DFT results

formula & symmetry & system & method & on-site force constant of Tl (in any direction) [eV/Å²] \\
\hline
diamond cubic Si & #227 & $\mathrm{Tl_{Si}}$, charge -1 & r2SCAN & 9.9 \\